When Te3SeO12 (P2) is calculated with DFT (LDA) (remark: doubtful: it includes the strain energy of another functional's geometry), the ΔH_mix relative to TeO3 (Pnna) and SeO3 (Pnna) is 7.075 meV per atom.